Simulation summary

| Formula | Symmetry | Method | Remark | Energy of mixing from Ba2Sb and Ba2P in the I4/mmm structure [meV/atom] |
|---|---|---|---|---|
| Ba4SbP | No. 63 | GGA-PBEsol | doubtful: the cell and its end members may not have kept one structure | 27.06 |
| Ba8Sb3P | No. 38 | r2SCAN+SOC | doubtful: the cell and its end members may not have kept one structure | 14.62 |
| Ba8SbP3 | Amm2 | TM | doubtful: it includes the strain energy of another functional's geometry | 17.20 |